Crystal  Theory  d_reactant(Hf-I), leaving ligand [Å]  Σ(Wiberg-Mayer bond orders) to the leaving ligand  Relaxed force constant (1/compliance constant) of the scissile bond [N/m]  q_Bader(leaving ligand) in the reactant [e]  Unrelaxed electronic dissociation energy [kJ/mol]
the gas-phase reaction HfCp2I2 → HfCp2I + I  PBE0-D3(BJ)  2.798  0.92  117  -0.59  379
the gas-phase reaction HfI2 → HfI + I  PBE0-D3(BJ)  2.672  1.07  165  -0.60  416